Formula & Space group & System & Method & Remark & (+2/+1) charge transition level above the VBM at +1.5% hydrostatic volume change [eV] & Fermi level above E_V at which the stable charge state changes between +2 and +1, with -2% biaxial strain in the (001) plane [eV] & Fermi level above E_V at which the stable charge state changes between +2 and +1, with +2% biaxial strain in the (001) plane [eV] \\
\hline
HfZrO4 & Pc & Si on Hf's site next to W on Hf's site, an ordered alloy, in its lowest form at each charge & HSE & the supercell may bias an open shell's anisotropy; it may have changed its form; not checked against measurements & 3.285 & 3.275 & 3.325 \\